| crystal | case | theory | remark | result |
|---|---|---|---|---|
| gas-phase dissociation SiCl2(OiPr) → SiCl(OiPr) + Cl | - | r²SCAN-D4//ωB97X-D3(BJ) | not checked against measurements | bond dissociation energy at 0 K 3.01 eV |
| gas-phase reaction HfCpCl3 + SiH3OSiOSiH3 → Hf(SiCl(OSiH3)2)CpCl2 | second reactant: a molecular model of a twofold Si, which is a silylene; surface modeled: silica | PBE0-D3(BJ)//ωB97X-D3(BJ) | not checked against measurements; another of the model's groups binds in the highest saddle, which may lie too low | singlet TS enthalpy at 298 K with respect to the isolated reactants (step 1 of 2) -36.9 kJ mol⁻¹ |
| a-GaZnO (Ga:Zn = 1:2) | Zn atom (bonded to 4 O; 2.49 Å from the defect) at interstitial H (charge +1; as a hydroxyl; nearest metals Zn at 2.3 Å, Zn at 2.4 Å, Ga at 2.5 Å, Zn at 2.5 Å and Zn at 2.6 Å) | r2SCAN | not checked against measurements; a learned potential made the glass; without the cell's charged background, about 0.2 eV higher per unit of positive charge; with the core hole its sign may differ | initial-state Zn 1s binding energy relative to the average for zinc in the defect-free film 0.11 eV; Zn 1s binding energy shift in the initial-state approximation, relative to the same atom without the defect 0.15 eV |
| amorphous In-Ga-Zn oxide (In:Ga:Zn = 1:3:2) | Zn atom (neighbours O at 1.92, 1.97 and 2.31 Å; H at 1.57 Å; nearest metal Zn at 2.93 Å; 1.57 Å from the defect) at an O vacancy holding one H (charge -1; as H on metal; the missing O was bonded to 1 In, 1 Ga and 1 Zn; nearest metals Zn at 1.8 Å, In at 2.3 Å, Ga at 2.8 Å, Zn at 3.2 Å and Ga at 3.5 Å) | LAK ΔSCF on r²SCAN geometries | not checked against measurements; a learned potential made the glass; metals trap two of the electrons, and in HSE06 such forms are almost never as stable as charge +1; includes a lasting rearrangement of the glass; without the cell's charged background, about 0.2 eV higher per unit of positive charge | EB(Zn 2p) − ⟨EB(Zn 2p, defect-free film)⟩ 0.16 eV |